{"formula": "GaAlN₂", "sg": "P3m1, No. 156", "case": "-0.8% biaxial strain in the (11-20) plane", "xc": "PBE", "lattice constant a [Å]": 3.158, "lattice constant c [Å]": 10.19, "density [g/cm³]": 4.674, "mean distance to the nearest neighbour [Å]": 1.916, "shortest distance from Ga to its first shell of neighbours [Å]": 1.939, "longest distance from Ga to its first shell of neighbours [Å]": 1.975}
{"formula": "GaAl₂PAs₂", "sg": "Cm, No. 8", "case": "-2.25% biaxial strain in the (001) plane", "xc": "PBEsol", "lattice constant a [Å]": 12.84, "lattice constant b [Å]": 3.874, "lattice constant c [Å]": 5.685, "density [g/cm³]": 3.943, "mean distance to the nearest neighbour [Å]": 2.374, "shortest distance from P to its first shell of neighbours [Å]": 2.341}
{"formula": "RuO2", "sg": "P42/mnm", "xc": "PBEsol", "lattice constant a [Å]": 4.466, "lattice constant c [Å]": 3.092, "density [g/cm³]": 7.166, "mean distance to the nearest neighbour [Å]": 1.933, "shortest distance from Ru to another atom [Å]": 1.933, "experiment": "a = 4.51, c = 3.11 Å (tetragonal), density = 6.97 g/cm³ (tetragonal, relative density)"}
{"formula": "Al3GaN4", "sg": "Pm-3m", "xc": "PBEsol", "lattice constant a [Å]": 4.095, "density [g/cm³]": 4.999, "mean distance to the nearest neighbour [Å]": 2.047, "shortest distance from N to its first shell of neighbours [Å]": 2.047, "longest distance from N to its first shell of neighbours [Å]": 2.047}
{"formula": "HfMoN2", "sg": "Pnnm", "case": "-1% uniaxial strain along [010]", "xc": "PBEsol", "lattice constant a [Å]": 5.039, "lattice constant b [Å]": 5.678, "lattice constant c [Å]": 2.979, "density [g/cm³]": 11.79, "mean distance to the nearest neighbour [Å]": 2.211, "shortest distance from N to its first shell of neighbours [Å]": 2.210}
{"formula": "Ta₂NbN₃", "sg": "P6̄, No. 174", "xc": "r2SCAN", "lattice constant a [Å]": 5.215, "lattice constant c [Å]": 2.915, "density [g/cm³]": 12.02, "mean distance to the nearest neighbour [Å]": 2.081}
{"formula": "Ga₂Al₂N₃As", "sg": "Cm, No. 8", "case": "+0.75% uniaxial strain along [001]", "xc": "PBE", "lattice constant a [Å]": 12.52, "lattice constant b [Å]": 3.370, "lattice constant c [Å]": 5.938, "density [g/cm³]": 4.646, "mean distance to the nearest neighbour [Å]": 2.014, "shortest distance from As to its first shell of neighbours [Å]": 2.298}
{"formula": "WMoS₄", "sg": "P3̄m1, No. 164", "case": "+0.5% biaxial strain in the (0001) plane", "xc": "PBE+D3(BJ)", "lattice constant a [Å]": 3.166, "lattice constant c [Å]": 24.15, "density [g/cm³]": 6.462, "mean distance to the nearest neighbour [Å]": 2.407, "shortest distance from W to its first shell of neighbours [Å]": 2.410, "longest distance from W to its first shell of neighbours [Å]": 2.410}